DD-r2SCANH run on CaV₂O₆ (calcium metavanadate) (C2/m) finished: calculated electronic band gap = 5.70 eV
GGA-PBE run on ZrZn2Al (Fm-3m), (331) surface finished: surface energy = 0.63 J/m2